Computed values

AB-type thermal ALD of PtSi (A = Pt(CH2CHCH2)2, B = Si2H6) on Si-terminated PtSi(011) (cell axes b < a < c), doses: 10 Pa for 2 s then 100 Pa for 10 s, with 5 s purges; a mean-field microkinetic model on RPBE//rev-vdW-DF2 (worse than guessing on published processes) (remark: this model missed its lab check; growth from the precursor alone may be false; the model has no sink for the precursor's carbon, so any that stays limits growth; saturation is unsure, as dense layers rebuild the surface; no growth of PtSi, with solid C favoured; that may be false, as this functional puts deposition too far uphill); net per-cycle Pt growth at 400 °C: 0.017 atoms/nm²; net per-cycle Si growth at 400 °C: 0.017 atoms/nm²